When monoclinic K₂CdBr₄ (C2/m, monoclinic) is calculated with hybrid DFT (HSE06), the avg. NN distance (Br) is 2.788 Å. We ran hybrid DFT (HSE06) on In2SeBr3Cl (Fmm2) and found that its avg. NN distance (Br) is 2.600 Å. We ran DFT (r2SCAN) on Rb2Ga2Br5Cl (P1) and found that its avg. NN distance (Br) is 2.394 Å. We ran hybrid DFT (HSE06) on monoclinic Fr₂PI₃Br₂ (Cm, monoclinic) and found that its avg. NN distance (Br) is 2.383 Å and its avg. NN distance (I) is 2.825 Å.